DFT results

- CH3CH(CH3)OH(a) → CH3C(CH3)OH(a) + H(a) on the Mo(110) facet: RPBE//rev-vdW-DF2 activation barrier relative to the adsorbed reactant 1.10 eV, apparent activation energy relative to the gas-phase reactant 0.97 eV
- the gas-phase reaction TiCpEt3 → TiCpHEt2 + C2H4: transition-state theory on ωB97M(2)//PBE0-D3(BJ) (remark: not checked against measurements) lg(k∞/s⁻¹) at T = 200 °C -1.6, lg(k∞/s⁻¹) at T = 300 °C 1.0, lg(k∞/s⁻¹) at T = 400 °C 2.8
- amorphous SiO2 with 4.1 OH per nm², reaction [C2H3O2]* + Ru(EtCp)(dmpd) → dmpd* + [C2H3O2]Ru(EtCp)* (Ru(EtCp)(dmpd) = (2,4-dimethylpentadienyl)(ethylcyclopentadienyl)ruthenium) at a full inhibitor layer of acetic acid (bound by AcOH + OH* → C2H3O2* + H2O; 3.4 per nm²), 1.45 nm² cell, gas at 10 Pa: transition-state theory on rev-vdW-DF2//r2SCAN+rVV10 (remark: not checked against measurements; a higher saddle may lie on the way; crowded by its periodic images; from a constrained structure, not a true saddle; one patch of a glass that a learned potential made; the slab has a lower form; with estimated vibrations) log10 of the net rate per site in s⁻¹ at 150 °C, ignoring competing reactions -31.0, log10 of the net rate per site in s⁻¹ at 250 °C, ignoring competing reactions -25.4, log10 of the net rate per site in s⁻¹ at 350 °C, ignoring competing reactions -21.6
- Si2N2O (Cmc2_1), vacancy on the O sublattice complexed with Al at the Si position, charge 0, spin 1/2, about C1 symmetry, nucleus: N with 3 Si at 1.71 to 1.74 Å, 1.71 Å from the atom with the most spin, the 2nd highest in isotropic coupling's size of 3 such: DD-PBE0 on HSE06 geometries (remark: this charge is never the stable one) isotropic hyperfine parameter A_iso of ¹⁴N 18.8 MHz, dipolar hyperfine coupling T of ¹⁴N (A∥ = A_iso + 2T) 3.90 MHz, CQ(¹⁴N) -2.02 MHz, N↑ − N↓ in the atom's Voronoi cell 0.074 electrons
- a-InGaZnO (In:Ga:Zn = 1:3:2), O atom (neighbours Zn at 1.86 Å (which has 2 O), Ga at 1.87 Å (5 O), Zn at 1.97 Å (4 O); 1.79 Å from the defect) at an O vacancy holding one H (charge 0; as H on metal; the missing O was bonded to 2 Ga and 1 Zn; nearest metals Zn at 1.4 Å, Ga at 1.9 Å, Ga at 2.3 Å, Zn at 3.1 Å and Zn at 3.7 Å): HSE06 on r2SCAN geometries (remark: not checked against measurements; a learned potential made the glass; this form is never the stable one in HSE06) ¹⁷O isotropic hfcc -33.1 MHz, oxygen-17 principal hyperfine parameter A of smallest magnitude -19.6 MHz, ¹⁷O HFC tensor principal value of intermediate magnitude -20.3 MHz, ¹⁷O hyperfine tensor eigenvalue of greatest magnitude -59.4 MHz
- C_O near the a-Al2O3/a-InGaZnO4 interface, depth in a-InGaZnO4 = 1.2 Å, relative to interface 1: HISS (remark: one site in one model; one charge is only metastable; the glass itself may hold the carrier; its depth differs with its charge; the same calculation in HSE06 missed its lab check) thermodynamic charge-state transition energy (-1/-2) measured from the valence band top of amorphous InGaZnO4 4.49 eV
- P21/c Hf0.25Zr0.75O2, fully relaxed Zr24Hf8O64 supercell, one special quasi-random structure: DFT (LDA) shortest pseudocubic lattice parameter 5.076 Å, intermediate edge length of the pseudocubic cell 5.171 Å, largest pseudocubic lattice parameter 5.234 Å
- (0001) LaF3 surface, ligand transfer F* + AlCl(CH3)2 → CH3* + AlFCl(CH3), which hands CH3 to a top La atom (originally bonded to 9 F), 1.33 nm² surface cell: transition-state theory on RPBE//r2SCAN+rVV10 (remark: r2SCAN+rVV10 missed its lab check on barriers; a higher saddle may lie on the way; a lower path may exist; the products lie above the transition state) log10(rate/s⁻¹) per free site, from the gas at 1 Torr and 350 °C -14.6, log10 of the kinetic constant in s⁻¹ for the adsorbed molecule passing over the barrier at 150 °C -14.9, log10 of the kinetic constant in s⁻¹ for the adsorbed molecule passing over the barrier at 250 °C -9.7, log10 of the kinetic constant in s⁻¹ for the adsorbed molecule passing over the barrier at 350 °C -6.3
- gas-phase DEA reaction e⁻ + FeO → Fe + O⁻: PBE0-D3(BJ)//ωB97X-D3(BJ) (remark: not checked against measurements) thermochemical reaction threshold ΔE(0 K) 2.77 eV
- hydroxylated monoclinic ZrO2(-111), with 4.5 bridging OH per nm², reaction EtOH → OEt* + H* (by O-H scission; EtOH = ethanol), 1.33 nm² cell: ωB97M-V//r2SCAN+rVV10 (remark: r2SCAN+rVV10 missed its lab check on barriers; a lower path may exist) ETS relative to the separated reactants -0.77 eV
- a-Al2O3 slab with 7.2 surface OH per nm², reaction [C2H2N3]* + Mo(CO)6 → [C2H2N3]Mo(CO)5* + CO at a full inhibitor layer of 1,2,4-triazole (bound by triazole + OH* → C2H2N3* + H2O; 2.7 per nm²), at a gas pressure of 10 Pa, in a 1.11 nm² simulation cell: transition-state theory on r2SCAN+rVV10 (remark: not checked against measurements; an unconfirmed saddle; one patch of a glass that a learned potential made; the slab has a lower form; with estimated vibrations) log10 of the pre-exponential factor for the reaction from the adsorbed state in s⁻¹ at 250 °C 12.8, log k (base 10, k in s⁻¹) for the surface reaction from the adsorbed state at 250 °C -3.3
- TaOsTe4 (Pmn2_1), crystal structure from r²SCAN, cell edges a, b, c in order of increasing length: HSE06 + Boltzmann transport with a constant relaxation time (remark: the same calculation in r2SCAN missed its lab check on Hall coefficients for a constant mean free path; without dispersion, so weakly bound layers or chains may lie too far apart; so anisotropic that a polycrystal's value can lie far from the mean) ordinary RH at 295 K (H ∥ a, low-field limit, negative if electron-like) 47.4 ×10⁻¹⁰ m³/C, ordinary Hall coefficient R0 at 295 K in a weak field parallel to b (negative for electron-like carriers) 17.0 ×10⁻¹⁰ m³/C, ordinary weak-field Hall coefficient at 295 K with the field along the c axis (negative for electron-like carriers) 11.8 ×10⁻¹⁰ m³/C, orientationally averaged weak-field ordinary Hall coefficient at 295 K 25.4 ×10⁻¹⁰ m³/C
- gaseous SO2H2⁻, doublet, anion of: dihydridodioxosulfur: ωB97X-D3(BJ) (remark: the ion is at best metastable) Hirshfeld partial charge on sulfur 0.15 e, q_Hirshfeld per O atom -0.48 e, q_Hirshfeld per H atom -0.10 e, Hirshfeld atomic spin population of sulfur 0.43, Hirshfeld spin population on each O atom 0.04, Hirshfeld spin population on each H atom 0.25
- C dangling bond (backed by three Si) with added F near the interface of nitrided SiO2 on the polar faces of 4H-SiC, 1.0 Å into the 4H-SiC from interface 2, the C face, (000-1), of 4H-SiC against nitrided SiO2: DFT-r2SCAN (remark: one site in one model; the site was built around H, so may be tight; a lower structure may be missing; not checked against measurements) binding energy (positive if bound) relative to interstitial F 7.3 Å into the 4H-SiC (Fermi level at the VBM of 4H-SiC) 3.69 eV, binding energy (positive if bound) relative to interstitial F 7.3 Å into the 4H-SiC (Fermi level at mid-gap of 4H-SiC) 3.64 eV, binding energy (positive if bound) relative to interstitial F 7.3 Å into the 4H-SiC (Fermi level at the CBM of 4H-SiC) 1.06 eV
- diamond cubic Si (Fd-3m), Cu on a lattice site, charge 0, spin 1/2, about Cs symmetry, nucleus: Si with 4 Si at 2.36 to 2.37 Å, 4.46 Å from the atom with the most spin, mean of 2 alike: r2SCAN on HSE06 geometries (remark: not the lowest state that a search found; not HSE06's ground state; may be spin-contaminated; sensitive to the k-mesh) N↑ − N↓ in the atom's Voronoi cell 0.026 electrons
- amorphous InGaZnO4 (cooled at 3 K/ps), Zn atom (bonded to 4 O; 3.40 Å from the defect) at an O vacancy holding one H (charge -1; as H on metal; the missing O was bonded to 2 In, 1 Ga and 1 Zn; nearest metals In at 1.3 Å, In at 2.1 Å, Ga at 2.3 Å, Zn at 2.7 Å and Ga at 3.4 Å): DFT-r2SCAN (remark: not checked against measurements; a learned potential made the glass; metals trap two of the electrons, and in HSE06 such forms are almost never as stable as charge +1; without the cell's charged background, about 0.2 eV higher per unit of positive charge; with the core hole its sign may differ) initial-state zinc 1s core-electron binding energy minus its mean value in the film without defects 0.55 eV, initial-state Zn 1s core-level shift (CLS) from the same atom's binding energy in the pristine structure 0.29 eV
- the reaction cyclo[CH(SiH)CHCHCHCH]* → cyclo[CH(Si)CHCHCHCH]* + H* on Si-terminated IrSi(011) (axes b < a < c): optB88-vdW//rev-vdW-DF2 (remark: the same calculation in rev-vdW-DF2 missed its lab check) activation barrier relative to the adsorbed reactant 0.26 eV
- GaN (space group P63mc) doped with 1.2×10²¹ cm⁻³ Ge (2.78% of the N sublattice), neutral dopants in a periodic supercell, undoped r2SCAN lattice parameters, without SOC: HSE06 on r2SCAN geometries (remark: not checked against measurements) calculated mean energy of the majority-spin Ge p level in the gap (above the valence band edge) 1.07 eV, calculated bottom of the majority-spin Ge p level in the gap (above the valence band edge) 0.84 eV, calculated top of the majority-spin Ge p level in the gap (above the valence band edge) 1.31 eV, occupied fraction of the majority-spin Ge p-derived defect level in the energy gap 100 %, share on Ge of the majority-spin Ge p level in the gap 30 %
- fragmentation of gaseous PO(OH) into PO and OH⁻ upon electron capture: PBE0-D3(BJ)//ωB97X-D3(BJ) (remark: not checked against measurements) thermochemical reaction threshold ΔE(0 K) 3.07 eV
- SiH2N(C(CH3)(NCH(CH3)2))(CH(CH3)2) on Si-terminated CoSi2(111): rev-vdW-DF2 net atoms-in-molecules (AIM) charge of the adsorbate -0.14 e, work-function difference between the surface with and without the adsorbate, one adsorbate per 1.49 nm² -1.18 eV, highest unscaled harmonic adsorbate frequency ω_max 3111 cm^-1
- gas-phase dissociative ionization e⁻ + InH2(SiMe3) → InH(SiMe3) + H⁺ + 2 e⁻: PBE0-D3(BJ)//ωB97X-D3(BJ) (remark: not checked against measurements) thermochemical reaction threshold ΔE(0 K) 16.46 eV
- hydrogen interstitial (H_i) in amorphous In-Ga oxide with In:Ga = 1:5, charge state -1, H bonded to two Ga atoms (1.71 and 1.76 Å), closest O 2.31 Å away from H: DFT-r2SCAN (remark: a learned potential made the glass; this method's wavenumbers just missed their lab check) highest harmonic vibrational frequency of H 1480 cm^-1, Bader charge of H -0.48 e
- wurtzite GaN (P63mc), La on Ga's site, neutral, 1e20 defects/cm³, averaged over directions: HSE06 (partly with r2SCAN force constants) + T-matrix and Boltzmann transport (remark: the same calculation in r2SCAN missed its lab check; from a small supercell, whose images affect the defect strongly) κ_lat at 300 K with boundary scattering (L = 20 nm) 16.4 W/m·K, κ_lat at 300 K with boundary scattering (L = 100 nm) 34.3 W/m·K, κ_lat at 300 K with boundary scattering (L = 1000 nm) 56.1 W/m·K
- a-HfO2 slab with 6.7 surface OH per nm², methoxo(methyl)bis(methylcyclopentadienyl)hafnium adsorbed on a full inhibitor layer of acetic acid (bound by AcOH + OH* → C2H3O2* + H2O; 6.7 per nm²), 1.19 nm² supercell: ωB97M-V//r2SCAN+rVV10 (remark: not checked against measurements; one patch of a glass that a learned potential made) molecular E_ads, negative for exothermic adsorption -1.02 eV
- Mo(CH3C(CH2)(CH3)N) adsorbed on Mo/Si-terminated tetragonal MoSi2(110): rev-vdW-DF2 (remark: this method missed its lab check) formation energy ΔEf with respect to solid molybdenum and gaseous CH4, NH3 and H2 3.70 eV
- an adatom of Ti on free-standing monolayer WS2 (2H) under 4% biaxial tension: dielectric-dependent range-separated hybrid r2SCAN equilibrium charge state at midgap 0.00 e, maximum stable charge state 2 e, stable charge state, min. 0.00 e
- reaction RuO(dmpd)* → Ru(dmpd)* + O* on Ru(0001), dmpd: 2,4-dimethylpentadienyl: harmonic transition-state theory on RPBE//rev-vdW-DF2 (remark: the barrier may be far too high, as the path may not begin at the reactant's lowest pose) log₁₀ of the forward rate constant kf (s⁻¹) at 200 °C 11.3, log₁₀ of the forward rate constant kf (s⁻¹) at 300 °C 11.5, log₁₀ of the forward rate constant kf (s⁻¹) at 400 °C 11.7, log10 of the reverse reaction rate per site in s⁻¹ at unit coverages and 300 °C 7.5
- gas-phase dissociation AlEt3 → AlEt2 + C2H5: CCSD(T)//ωB97X-D3(BJ) (remark: not checked against measurements) bond strength (BDE, 0 K) 3.29 eV
- hexafluoroacetylacetone (enol) adsorbed on Si0.5Ge0.5(100)-(2×1), with one H on each dimer atom, non-dissociative adsorption, θ = 0.82 nm⁻²: r2SCAN+rVV10 (remark: one random arrangement of the alloy; at best metastable, as a reacted form is lower in r2SCAN+rVV10) slab deformation energy 0.00 eV, adsorbate distortion energy 0.01 eV, interaction energy between the deformed adsorbate and the deformed surface -0.40 eV, nonlocal vdW term of the adsorption energy -0.32 eV
- reaction CoCp(CO)2(g) + SiHCl3(g) + 3/2 H2(g) → CoSi(s) + CpH(g) + 2 CO(g) + 3 HCl(g): RPBE//rev-vdW-DF2 (remark: this method missed its lab check, putting depositions too far uphill) reaction energy (electronic) 2.52 eV, Gibbs reaction energy at 200 °C, all gases at 1 bar each 0.73 eV, Gibbs reaction energy at 300 °C, all gases at 1 bar each 0.37 eV, Gibbs reaction energy at 400 °C, all gases at 1 bar each 0.02 eV
- Hf(NEt2)4 adsorbed on TiN(111), with a full layer of O in the places of the next N, and H on one O in three, coverage 0.62 per nm², reacted: HfC16H42N4 (with H2 from the surface, on O): r2SCAN+rVV10 (remark: not checked against measurements; an idealized termination; other products may be lower) energy change on reactive adsorption of the gas-phase molecule (negative if exothermic) -2.74 eV
- aqueous conversion of [Ti(C3H6NO2)(OH)3(H2O)] (octahedral, singlet, ligand bound by 1 amine N and 1 carboxyl O) to [Ti(C3H7NO2)(OH)4(H2O)] (octahedral, singlet, ligand bound by 1 carboxyl O, protonated at amine N), balanced by liquid water; ligand, in any protonation state: β-alaninate: ωB97M-V/SMD//B3LYP-D4 with 12 explicit outer waters and a learned potential's vibrations (remark: not checked against measurements; unsure by about 10 kJ/mol) standard Gibbs free energy change at 25 °C 16.0 kJ/mol